Calculated properties

[LDA] (Ta, N) co-substituted perovskite BaTiO3 (1 Ta on Ti sites and 1 N on O sites per 8 formula units), lowest arrangement found, stress-free, space group Cm, pseudocubic axes a ≤ b ≤ c, single domain at 0 K and fixed strain (remark: the same calculation in r2SCAN+rVV10 missed its lab check; the cell is polar, so this may be a frozen ferroelectric's response): mean static permittivity = 76.9, static permittivity along a = 84.8, static permittivity along b = 84.8, static permittivity along c = 60.9
[binary-encounter-Bethe (BEB) theory on G0W0 levels//ωB97X-D3(BJ)] gaseous MoCl3(OtBu), name: (tert-butoxo)trichloromolybdenum (remark: not checked against measurements): electron-impact ionization rate coefficient (Maxwellian electrons, kT = 2 eV) = 6.1e-16 m³/s, electron-impact ionization rate coefficient (Maxwellian electrons, kT = 3 eV) = 5.2e-15 m³/s, electron-impact ionization rate coefficient (Maxwellian electrons, kT = 5 eV) = 3.6e-14 m³/s, electron-impact ionization rate coefficient (Maxwellian electrons, kT = 10 eV) = 1.9e-13 m³/s
[r²SCAN+rVV10] Rh(111) (clean), band of the rock of CH3 bonded to C (mixed with the wag of CH2 bonded to C and Zn; the 2nd highest in wavenumber of 4 such; one mode per cell) at the reacting site after the step ZnEt2 → ZnEt* + Et*, 1.0 nm² cell (remark: not checked against measurements; the product may have lower forms): infrared intensity (per cell, field normal to the surface) = 50 km/mol
[PBEsol on r²SCAN geometries] iridium interstitial in amorphous Y2O3, charge +2, Fermi level at mid-gap, mean over cells' lowest sites (remark: not checked against measurements; a learned potential made the glass; the glass settled further in some cells): solution energy (against bulk Ir) = 2.06 eV, solution energy (against a free Ir atom) = -6.32 eV
[r²SCAN with semicore states] a-InGaO (In:Ga = 1:2), O atom (bonded to 1 In and 2 Ga at 1.89 to 2.02 Å), defect-free, quenched sample 7 (remark: such values missed their lab check; a learned potential made the glass): quadrupole coupling C_Q of ¹⁷O = 4.23 MHz
[one-shot HSE06 on r²SCAN+rVV10 orbitals and geometries] antipolar Pbca ZrO2 (010) slab in vacuum (6 cation layers), indexed on a 10.1 × 5.3 × 5.1 Å cell, bare (remark: not checked against measurements; it may have no barrier to the lower form; only metastable): surface energy (mean of both faces) = 1.54 J/m², energy relative to the bulk monoclinic (P21/c) phase = 465.9 meV per cation
[r²SCAN with HSE06 band edges] MgAl2O4 spinel, substitutional calcium on the aluminum site (Ca_Al) (remark: a further charge may be stable; this method missed its lab check): highest stable charge = 0.00 e, lowest stable charge = -1 e
[HSE06] α-Al2O3, substitutional technetium on the aluminum site (Tc_Al), net spin 3 μB at charge +1 and 2 μB at charge 0 (remark: such energies were too low in their lab check): vertical emission energy if radiative (electron capture at charge +1) = 3.10 eV, vertical photoionization energy (electron release from charge 0) = 5.21 eV, vertical emission energy if radiative (hole capture at charge 0) = 2.90 eV, vertical photoionization energy (hole release from charge +1) = 5.02 eV
[HSE06] interstitial H near the SiO2/Si0.5Ge0.5(001) interface, with Si0.5Ge0.5 strained to match Si, 1.1 Å into the amorphous SiO2 from interface 2, bonded to 1 O at charge +1, bonded to 1 Si at charge -1 (remark: one site in one model; its rebonding leaves an atom further out short of a bond; this method missed its lab check): transition level above valence band of Si0.5Ge0.5 (+1/0) = 0.21 eV, transition level below conduction band of Si0.5Ge0.5 (+1/0) = 0.53 eV, transition level above valence band of amorphous SiO2 (+1/0) = 4.82 eV, transition level below conduction band of amorphous SiO2 (+1/0) = 2.65 eV, transition level above valence band of Si0.5Ge0.5 (0/-1) = 0.30 eV, transition level below conduction band of Si0.5Ge0.5 (0/-1) = 0.43 eV
[RPBE on r²SCAN geometries] Ni2Al3 (space group P-3m1), vacancy-mediated cadmium diffusion, on Al's site, paired with a vacancy of Al (remark: not checked against measurements; the host rearranges differently round the pair and the lone vacancy; in the lowest pair an atom of Ni has filled the Al vacancy and left its own site empty): solute-vacancy binding energy (positive if they attract) = 0.34 eV
[transition-state theory on r²SCAN+rVV10] a-SiO2 at a surface coverage of 4.1 OH/nm², reaction O-SiH2Me* + H2O → O-SiHMe(OH)* + H2 (co-reactant's ligand exchange; following O-H* + SiH3Me → O-SiH2Me* + H2; the grafted Si is bonded to one O of the surface), 1.45 nm² cell (remark: this method missed its lab check on barriers; one patch of a glass that a learned potential made): log10 of the rate of crossing the barrier in s⁻¹ (from the gas at 1 Torr, per free site, 100 °C) = -5.9, log10 of the rate of crossing the barrier in s⁻¹ (from the gas at 1 Torr, per free site, 200 °C) = -4.6, log10 of the rate of crossing the barrier in s⁻¹ (from the gas at 1 Torr, per free site, 300 °C) = -3.8, log10 of the rate of crossing the barrier in s⁻¹ (from the gas at 1 Torr, per free site, 400 °C) = -3.2, log10 of the rate constant of crossing the barrier in s⁻¹ (from the adsorbed state, 100 °C) = -3.7, log10 of the rate constant of crossing the barrier in s⁻¹ (from the adsorbed state, 200 °C) = -0.7
[ωB97X-D3(BJ)] the product complex of the gas-phase ligand exchange InF3 + SiH(CH3)3 → InHF2 + SiF(CH3)3, singlet: Si-F distance (bond that the reaction forms) = 1.68 Å, Si-F Mayer bond order (bond that the reaction forms) = 0.79
[HSE06] tetragonal GeO2, substitutional nitrogen on the oxygen site (N_O), net spin 1 μB at charge +4 and 0 μB at charge +3, in a metastable form at charge +3 (remark: it has rearranged away from the named sites; the same atoms are lower as another defect; one charge is never the lowest (negative U); such energies were too low in their lab check): vertical emission energy if radiative (electron capture at charge +4) = 1.40 eV, vertical photoionization energy (hole release from charge +4) = 2.38 eV
[optB86b-vdW on r²SCAN geometries] Ta (space group P42/mnm), migration of the zinc interstitial (remark: not checked against measurements): solution energy at the highest saddle (against bulk Zn) = 3.65 eV
[HSE06] diamond cubic Si (space group Fd-3m), Au on Si's site next to interstitial Li, charge 0, spin 1, about C3v symmetry, nucleus: Si with 4 Si at 2.33 to 2.35 Å, 6.11 Å from the atom with the most spin, mean of 3 alike (remark: the ground state is unsure; the isotropic part lacks core polarization): principal ²⁹Si hyperfine value (smallest in size) = -4.51 MHz, principal ²⁹Si hyperfine value (middle in size) = -4.66 MHz, principal ²⁹Si hyperfine value (largest in size) = -9.52 MHz
[HSE06] 4H-SiC, phosphorus–vacancy complex (P_C–V_C), on the hexagonal site of C and the hexagonal site of C, net spin 1 μB at charge 0 and 0 μB at charge -1 (remark: one charge is never the lowest (negative U); the carrier changes its orbital on the way; such barriers missed their lab check, and real ones can be far lower): classical capture barrier from the configuration-coordinate curves (electron capture at charge 0) = 0.04 eV, Marcus capture barrier (electron capture at charge 0) = 0.03 eV, Marcus capture barrier (hole capture at charge -1) = 0.91 eV
[r²SCAN+rVV10] a shorted capacitor of polar (Pca21) Hf0.5Zr0.5O2 (001) between Ta-ended TaN(111) electrodes, 8 cation planes thick, ordered alloy, rock-salt TaN strained to fit the film, abrupt single-domain model, polarization counted from cubic fluorite, with 1/2 H added for each outermost cation at its top interface, polarized toward the top interface, at the interface that the polarization points toward (remark: not checked against measurements; an electrode reconstructed): areal density of contacts from the film's Hf to the electrode's Ta = 15.1 per nm², shortest length of contacts from the film's Hf to the electrode's Ta = 2.94 Å, mean length of contacts from the film's Hf to the electrode's Ta = 3.47 Å
[LDA on rescaled PBEsol geometries] Co (space group Fm-3m), open step along [11-2] on the (111) surface, unreconstructed, one layer high, from the vicinal (132) surface with terraces 4.9 Å wide (remark: such dipoles came out smaller than the few measured ones): step dipole moment per period (positive if it lowers the work function) = 0.372 D
[DD-PBE0 on HSE06 geometries] ordered Hf0.5Zr0.5O2 (space group Pc), aluminum–yttrium complex (Al_Hf–Y_Zr), polar orthorhombic phase, Hf and Zr in alternate (001) planes, charge -1, spin 1/2, about C1 symmetry, nucleus: Hf with 7 O at 2.03 to 2.28 Å, 4.63 Å from the atom with the most spin (remark: this charge is never the stable one; the isotropic part lacks core polarization): isotropic ¹⁷⁷Hf hyperfine coupling a = 3.34 MHz, axial ¹⁷⁷Hf hyperfine coupling b (A∥ = a + 2b) = 0.75 MHz
[r²SCAN ΔSCF on r²SCAN+rVV10 geometries] TiN(111) with a complete NH monolayer at the would-be N positions, I atom (in I3Ti; bonded to Ti; accepting an H bond from N; one of 3 alike) of the adsorbed product of the step N-H* + TiI4 → N-TiI3* + HI, coverage 1.08 per nm² (remark: its lab check passed, but had no case like this; an idealized termination; the product may have lower forms): core-level I 3d5/2 binding energy (from the Fermi level, calibrated to one measured line) = 618.56 eV
[HSE06 on r²SCAN geometries] a-InGaZnO (In:Ga:Zn = 1:3:6), O atom (bonded to 1 In and 2 Ga; to 1 In, 2 Ga and 1 Zn without the defect; 2.93 Å from the defect) at an O vacancy with one H 4.2 Å away (charge -1; as H on metal; the missing O was bonded to 1 Ga and 3 Zn; the metals nearest to the vacant site are Zn at 1.4 Å, Zn at 1.4 Å, Zn at 1.6 Å, Zn at 3.4 Å and Zn at 3.4 Å) (remark: such values missed their lab check; a learned potential made the glass; metals trap two of the electrons, and in HSE06 such forms are almost never as stable as charge +1): quadrupole coupling C_Q of ¹⁷O = 4.01 MHz
[LAK on r²SCAN geometries] a-InGaZnO (In:Ga:Zn = 1:4:1), Ga atom (bonded to 5 O at 1.85 to 2.15 Å), defect-free, quenched sample 5 (remark: such values missed their lab check; a learned potential made the glass): quadrupole coupling C_Q of ⁷¹Ga = 13.2 MHz
[r2SCAN] O vacancy near the o-HfO2(100)/a-SiO2 interface, 4.5 Å into the orthorhombic HfO2 from interface 1, at a site bonded to 3 Hf, Fermi level at the VBM of orthorhombic HfO2, against O2 molecules (remark: one site in one model; a nearby site is lower; a lower state of another sort isn't counted; not checked against measurements): formation energy (charge +2) = 0.44 eV
[rev-vdW-DF2] SiH4(ads) on HfSi(210) (Si-term., b < c < a) (remark: this method missed its lab check): adsorption energy (negative if bound) = -1.21 eV